{"formula": "ZrSn3S7Se", "sg": "P1", "case": "neutral S vacancy (site 1 of 7), 24-atom cell", "xc": "rVV10", "avg. 1NN radial relaxation around the defect (+ outward, − inward) [Å]": 0.072, "maximum displacement of a host atom from its unrelaxed position [Å]": 0.431}
{"formula": "AlFe₅Si₄", "sg": "#123", "xc": "PET-OMat-S (machine-learned potential)", "cell volume per atom [Å³ per atom]": 10.7}
{"formula": "B₃C₃Mo₄Sc₄", "sg": "#2", "xc": "r2SCAN", "mass per unit volume [g/cm^3]": 5.526, "average distance from each atom to its closest neighbor [Å]": 2.154, "cell length a [Å]": 5.753, "length of lattice vector b [Å]": 6.400, "c [Å]": 6.402, "average distance from C to its 2 nearest neighbors [Å]": 2.058}
{"formula": "magnesium metasilicate post-perovskite", "case": "Mg-site Ru, substituted fraction x = 1/12", "xc": "r2SCAN", "substitutional energy [eV]": 6.79}